Calculated properties

| formula | space group | case | theory | shortest Ar–C separation, defect charge 0 [Å] | shortest Ar–C separation, defect charge -2 [Å] | shortest Ar–C separation, defect charge -4 [Å] |
|---|---|---|---|---|---|---|
| silicon carbodiimide nitride | Aea2, orthorhombic | point defect Ar_i | r2SCAN | 2.71 | 2.83 | 2.83 |